Calculated properties

## Ba2O6RuSn (No. 123)
PBE results
near-Fermi-level density of states (DOS, window half-width ≈ 0.2 eV): 0.309 states/eV per atom
spin polarization P close to the Fermi level: -64.79 %
largest on-site spin moment: 1.514 μB

## AgMo (No. 65), biaxial ε∥ = -2%, (100) plane
PBEsol results
near-Fermi-level density of states (DOS, window half-width ≈ 0.2 eV): 0.725 states/eV per atom
average band velocity magnitude at EF: 5.511 10⁵ m/s

## Al4Ni3 (No. 12), +1% uniaxial strain parallel to [010]
LDA results
near-Fermi-level density of states (DOS, window half-width ≈ 0.2 eV): 0.495 states/eV per atom
E_strain: 0.472 meV per atom
uniaxial stress σ (positive in tension): 1.217 GPa

## HfN4Ti3 (No. 12), (001) in-plane biaxial strain of +4.5%, no out-of-plane cell relaxation
r2SCAN results
near-Fermi-level density of states (DOS, window half-width ≈ 0.2 eV): 0.488 states/eV per atom
E_strain: 77.02 meV per atom
mean in-plane stress σ∥ (positive = tensile): 24.59 GPa